Task: estimate the PBEsol result for Sn2WO5 (#12).
Answer: electron effective mass 0.82 m_0

Task: estimate the PBEsol result for a 2D sheet of CuAlTe2 (uniaxial strain ε_yy = +1.5%, y in-plane and ⊥ shortest lattice vector).
Answer: electron affinity χ 3.56 eV